First-principles data

When MoNiPdPt in #99 is calculated with optPBE-vdW, the D(E) averaged from about 0.4 eV below to about 0.4 eV above EF is 0.896 states/eV per atom.